Compound, Symmetry, Theory, Remark, Density [g/cm³]
CaRhZn2, No. 63, r²SCAN, elastically unstable, 6.05
IrInH6, No. 5, r2SCAN+rVV10, elastically unstable, 6.37